Computed values

HSE06 on r2SCAN geometries predicts that an O atom (bonded to 1 In and 3 Zn; 2.32 Å from the defect) at an O vacancy holding one H (charge -1; as H on metal; the missing O was bonded to 1 In and 3 Zn; nearest metals In at 1.4 Å, Zn at 2.2 Å, Zn at 2.4 Å, Zn at 3.0 Å and In at 3.2 Å) in amorphous InGaZnO4 (remark: such values missed their lab check; a learned potential made the glass; metals trap two of the electrons, and in HSE06 such forms are almost never as stable as charge +1; includes a lasting rearrangement of the glass) has a nuclear quadrupole coupling constant C_Q of ¹⁷O of -2.69 MHz.